Calculated properties

At the r2SCAN+rVV10 level, TcRb2I6 (space group I4/m) shows a magnetic moment per atom of 0.00 μB/atom.
According to HSE06+D3, WS2 (tungsten disulfide) (space group P6_3/mmc) has a magnetic moment per atom of 0.00 μB/atom.
At the DFT-r2SCAN level, TiSmO3Cl (space group C2/m) (remark: 4f moments left out) shows a magnetic moment per atom of 0.00 μB/atom.
According to DFT-r2SCAN, NbRbOCl4 (space group P4) has a magnetic moment per atom of 0.00 μB/atom.
According to DFT-PBE, LiFeO2 (lithium iron(III) oxide) (space group P4_12_12) has a magnetic moment per atom of 0.00 μB/atom.
At the r2SCAN+rVV10 level, Bi3O4Cl (space group P4/mmm) shows a magnetic moment per atom of 0.00 μB/atom.
At the DFT-r2SCAN level, NaLiTcO4 (space group Imma) shows a magnetic moment per atom of 0.14 μB/atom.
According to DFT-r2SCAN, TlNiY (space group Pnma) has a magnetic moment per atom of 0.00 μB/atom.